| compound | method | remark | bond cleavage energy at 0 K [eV] |
|---|---|---|---|
| gas-phase dissociation Si(SiMe3)F3 → Si(SiMe3)F2 + F | B2GP-PLYP-D3(BJ)//ωB97X-D3(BJ) | not checked against measurements | 6.79 |
| dissociation of gaseous HfCl4(AsH3) into HfCl4 and AsH3 | ωB97M-V//ωB97X-D3(BJ) | not checked against measurements | 0.27 |
| gas-phase dissociation Ru(allyl)Br → RuBr + allyl | ωB97M-V//ωB97X-D3(BJ) | not checked against measurements; unsure, as CCSD(T) disagrees | 2.88 |
| H atom loss from gaseous ReH2 to form ReH | PBE0-D3(BJ)//ωB97X-D3(BJ) | not checked against measurements; a ground state's spin is unsure | 2.70 |
| H atom loss from gaseous HfHCl2 to form HfCl2 | ωB97M-V//ωB97X-D3(BJ) | not checked against measurements | 2.92 |
| homolytic cleavage of the Fe–F bond in gaseous FeF | r²SCAN-D4//ωB97X-D3(BJ) | not checked against measurements; a ground state's spin is unsure | 5.06 |
| Cl atom loss from gaseous MoF3Cl3 to form MoF3Cl2 | ωB97M-V//ωB97X-D3(BJ) | not checked against measurements | 1.33 |
| gas-phase dissociation SiMe3(SH) → SiMe3 + SH | B2GP-PLYP-D3(BJ)//ωB97X-D3(BJ) | not checked against measurements | 3.98 |